First-principles data

We ran DFT (r2SCAN) on an O vacancy capturing one H in amorphous Sn-Zn-O (Sn:Zn = 1:2) (remark: a learned potential made the glass; not checked against measurements; leaves out levels buried in the valence band; some of its traps are shallow in r2SCAN, and may ionise in a larger cell) and found that its standard deviation over sites of the filled Kohn-Sham defect level (charge -1) is 0.43 eV.
When vacant O site in amorphous In–Ga–Zn oxide (In:Ga:Zn = 5:1:3) is calculated with DFT (r2SCAN) (remark: a learned potential made the glass; probably too shallow; leaves out levels buried in the valence band; some of its traps are shallow in r2SCAN, and may ionise in a larger cell), the standard deviation over sites of the filled Kohn-Sham defect level (charge 0) is 0.24 eV.
We ran DD-PBE0 on an O vacancy in amorphous In-Al oxide (In:Al = 2:1) (remark: a learned potential made the glass; leaves out levels buried in the valence band; some of its traps are shallow in r2SCAN, and may ionise in a larger cell) and found that its standard deviation over sites of the filled Kohn-Sham defect level (charge 0) is 0.40 eV.
When H_O (one H on an O site) in amorphous In-Si-Zn oxide with In:Si:Zn = 3:1:2 is calculated with HISS (remark: a learned potential made the glass; not checked against measurements; leaves out levels buried in the valence band; some of its traps are shallow in r2SCAN, and may ionise in a larger cell), the standard deviation over sites of the filled Kohn-Sham defect level (charge -1) is 0.39 eV.
When an O vacancy in amorphous In2O3 (in cells of 150 atoms) is calculated with HSE06 (relaxed in HSE06) (remark: a learned potential made the glass; probably too shallow; leaves out levels buried in the valence band; some of its traps are shallow in r2SCAN, and may ionise in a larger cell), the standard deviation over sites of the filled Kohn-Sham defect level (charge 0) is 0.28 eV.